Computed values

Ba2Pb2Hf3ZrO12 in P-4m2
functional: SCAN
remark: doubtful: it includes the strain energy of another functional's geometry
energy of mixing from BaPbHf2O6 and BaPbZr2O6 in the Fm-3m structure: 0.037 meV/atom